Formula & Case & Functional & Remark & Result \\
\hline
a-GaZnO (Ga:Zn = 5:1) & O atom (bonded to 3 Ga at 1.87 to 1.95 Å) (the lower in coupling of 2 such), defect-free, quenched sample 3 & r²SCAN & such values missed their lab check; a learned potential made the glass; the sign means little, as η is near 1 & quadrupole coupling C_Q of ¹⁷O 4.65 MHz; field-gradient asymmetry η 0.97 \\
amorphous In-Ga-Zn oxide (In:Ga:Zn = 3:2:1) & In atom (bonded to 6 O; 3.52 Å from the defect) at interstitial H (charge +1; as a hydroxyl; nearest metals Zn at 2.4 Å, In at 2.6 Å, Zn at 2.8 Å, Ga at 3.2 Å and Ga at 3.4 Å) & r²SCAN & not checked against measurements; a learned potential made the glass; without the cell's charged background, about 0.2 eV higher per unit of positive charge; with the core hole its sign may differ & initial-state In 1s binding-energy shift (relative to its element's mean in the defect-free film) -0.08 eV; initial-state In 1s binding-energy shift (relative to the same atom without the defect) -0.08 eV \\
glassy GeSe$_2$ & reaction Se-Se + HCl → Se-Cl + H-Se of one molecule with one Se-Se bond, at one 2.35 Å bond picked as typical, with the attacked Se bonded to 1 Se and 1 Ge, and the leaving Se to 1 Se and 1 Ge at an angle of 99° to the bond, at the transition state & r2SCAN+rVV10 & a learned potential made the glass; other bonds change too & distance from the attacked Se to the leaving Se 3.54 Å; distance from the attacked Se to the molecule's Cl 3.18 Å; distance from the molecule's Cl to the transferred H 1.46 Å; distance from the leaving Se to the transferred H 1.88 Å \\
interstitial hydrogen in amorphous indium germanium oxide (In:Ge = 5:1) & 155-atom sample no. 5 & r²SCAN & a learned potential made the glass; the activation energy is too high, to judge by measurements on In-Ga-Zn oxides & long-range migration barrier from the deepest site (charge +1) 1.15 eV \\
a-GaZnO (Ga:Zn = 2:1) & Zn atom (bonded to 4 O; 3.63 Å from the defect) at an O vacancy with one H 3.5 Å away (charge -1; as H on metal; the missing O was bonded to 2 Ga and 1 Zn; the metals nearest to the vacant site are Ga at 1.3 Å, Ga at 1.8 Å, Zn at 2.1 Å, Ga at 3.2 Å and Ga at 3.5 Å) & r²SCAN & such values missed their lab check; a learned potential made the glass; metals trap two of the electrons; the sign means little, as η is near 1 & quadrupole coupling C_Q of ⁶⁷Zn -20.6 MHz; field-gradient asymmetry η 0.94 \\
interstitial hydrogen in amorphous indium titanium oxide (In:Ti = 5:1) & - & DD-PBE0 & a learned potential made the glass; not checked against measurements; only 6 of 18 sites gave a value & standard deviation over sites of the lowest single-hop barrier (charge -1, from H on metal to a hydroxyl) 0.39 eV \\
surface reaction H$_2$(ads) + F(ads) → HF(ads) + H(ads) on Ru(0001) bearing 11.8 preadsorbed F per nm² & 1.02 nm² cell & r2SCAN+rVV10//rev-vdW-DF2 & the same calculation in rev-vdW-DF2 missed its lab check on clean surfaces' barriers; it binds differently on the clean surface & energy of the transition state less that on the clean surface, both relative to the gas 1.61 eV \\
CuCl$_2$(001) slab & reaction Cu* + 2 Cl* + H2O(g) → Cu vacancy + CuCl(OH)(g) + HCl(g) at a top Cu atom (originally bonded to 4 Cl), 1.67 nm² cell & HSE06-D3(BJ)//r2SCAN+rVV10 & r2SCAN+rVV10 missed its lab check on which materials etch; a lower magnetic state may exist; its electronic state is in doubt & overall reaction energy per atom removed 4.53 eV \\